First-principles data

## hydrogenated amorphous silicon carbonitride (a-SiCN:H, 39 at.% H, Si36N22C28H54 cell), reaction Si-H + H2S → Si-SH + H2 of one molecule with one Si-H bond, at one 1.5 Å bond picked for a low transition state, with the attacked Si bonded to 2 H, 1 N and 1 C, and the leaving H to 1 Si, in the product
r2SCAN+rVV10 results
remark: the glass is a bond-switching model
d(Si–S) between the attacked atom and the S from the molecule: 2.16 Å